Computed values

We ran r2SCAN on AgSeS [R3m] and found that its reflectance (450 nm) is 13 %, its reflectance (550 nm) is 28 %, its reflectance (633 nm) is 41 % and its reflectance (650 nm) is 43 %.